Computed values

| Formula | Symmetry | System | measured | Functional | Remark | Result |
|---|---|---|---|---|---|---|
| Rb2ScInCl6 | R-3 | neutral Rb vacancy, 30-atom cell | - | r2SCAN+D3(BJ)-ATM | - | total magnetization of the cell 1 μ_B; largest single-site spin moment (m_max) 0.386 μ_B |
| Mn2Fe4Co | R3m | (11-20) surface, 6.1 Å film | - | r2SCAN+rVV10 | - | magnetic moment per atom 3.03 μB/atom |
| Mg₃MoN₄ | Pmn2₁ | nitrogen-site arsenic (AsN) (site 3 of 3), 1/16 substitution | - | DFT-PBEsol | - | computed widest band gap in the vicinity of the Fermi level 2.088 eV; computed E_LUMO − E_HOMO 2.088 eV |
| Fe₅Pt₄Pd | C2/m | neutral antisite palladium on the platinum sublattice (PdPt) (next to 8 Fe and 4 Pt), pure-element reservoirs, 30-atom supercell | - | PET-OMat-S (machine-learned potential) | - | E_form 0.31 eV |
| hexagonal InGaO3 | P63/mmc | Ru substituting for Ga, 1 in 6 | - | AM05 | - | total magnetization of the cell 3.063 μ_B; largest single-site spin moment (m_max) 2.191 μ_B |
| CaLaCo₄ | F-43m | calcium-site tantalum (TaCa), 1/4 substitution | - | DFT (r2SCAN) | - | DOS within ~0.4 eV of EF 0.946 states/eV per atom; spin polarisation near the Fermi level -53.54 %; total magnetization of the cell 16.46 μ_B; largest single-site spin moment (m_max) 1.412 μ_B |
| Ge₇S₂Se₃Te₂ | Cm | tellurium-site arsenic (AsTe) (site 2 of 2), 1/6 substitution | - | DFT-PBEsol | doubtful: it relaxed to a cell whose proportions differ from the given one's by over 8% | computed E_LUMO − E_HOMO 0.000 eV |
| Ca₂MgCu₄Si₃ | P-4m2 | silicon-site bismuth (BiSi) (4-fold site), 1/12 substitution | - | r2SCAN+SOC | - | DOS within ~0.4 eV of EF 0.373 states/eV per atom |
| paramontroseite VO₂ | - | - | - | r2SCAN-L | - | DOS within ~0.4 eV of EF 0.473 states/eV per atom; spin polarisation near the Fermi level 98.94 %; largest single-site spin moment (m_max) 1.063 μ_B |
| L12 Ni₃Fe | - | - | ordered moment = 3 μB (for Fe, ordered alloy, approximate value, neutron scattering) | rev-vdW-DF2 | - | DOS within ~0.4 eV of EF 0.938 states/eV per atom; spin polarisation near the Fermi level -61.24 %; largest single-site spin moment (m_max) 2.834 μ_B |
| Ta₂NbWS₈ | Pmm2 | neutral antisite tungsten on the tantalum sublattice (WTa) (site 2 of 2), supercell of 24 atoms | - | r2SCAN+D3(BJ) | - | average displacement of first-nearest-neighbor atoms away from the defect site -0.029 angstrom; largest atomic shift in the host crystal 0.081 angstrom |
| Hf₆PdCu | C2/m | copper-site cadmium (CdCu), 1/4 substitution | - | DFT (r2SCAN) | - | DOS within ~0.4 eV of EF 0.846 states/eV per atom |
| Gd2Si2O7 | C2/m | neutral O vacancy (site 1 of 3), 33-atom cell | - | DFT (r2SCAN) | - | computed widest band gap in the vicinity of the Fermi level 3.929 eV; computed E_LUMO − E_HOMO 3.929 eV |
| Mg3Y3Au2Cu | P31m | neutral Mg-on-Y antisite, 27-atom cell | - | DFT-PBEsol | - | DOS within ~0.4 eV of EF 0.736 states/eV per atom |
| W₄MoS₆Te₄ | - | sulfur-site bromine (BrS) (site 2 of 6) in a sheet, 1/18 substitution | - | DFT (LDA) | doubtful | work function φ 3.92 eV |
| CuGa2PSe2 | I-4m2 | - | - | r2SCAN+D3(BJ)-ATM | - | volume per atom 21.0 Å3/atom |
| SnI₂O₆F₂ | - | oxygen-site chlorine (ClO) (site 1 of 3) in a sheet, 1/18 substitution | - | DFT (r2SCAN) | - | total magnetization of the cell 1 μ_B; largest single-site spin moment (m_max) 0.154 μ_B |
| SrRu2Ga5 | C2/m | - | - | HISS | - | computed band-gap energy 0.00 eV |
| TlInSe | - | slab cut parallel to the (100) plane, approximately 11 Å thick, indexed in the ordered unit cell, with Ag on the outermost Tl sites | - | vdW-DF2 | - | CBM depth below vacuum 3.77 eV |
| MgHgS2 | Pmc21 | (010) surface, 7.0 Å film | - | vdW-DF | - | CBM depth below vacuum 4.00 eV |
| YPt₂Ge₂ | Cmme | - | - | DFT (r2SCAN) | - | DOS within ~0.4 eV of EF 0.458 states/eV per atom |
| Ba₂ZnO₃ | C2/c | - | - | hybrid DFT (HSE06) | - | computed widest band gap in the vicinity of the Fermi level 4.418 eV; computed E_LUMO − E_HOMO 4.418 eV |
| InNbO4 | P2/c | Ga substituting for Nb, 1 in 4 | - | DD-RSH-CAM | - | computed E_LUMO − E_HOMO 4.125 eV; total magnetization of the cell 2 μ_B; largest single-site spin moment (m_max) 0.889 μ_B |
| PtCoO₂ | R-3m | platinum-site calcium (CaPt), with 25% calcium | - | rev-vdW-DF2 | - | DOS within ~0.4 eV of EF 0.210 states/eV per atom |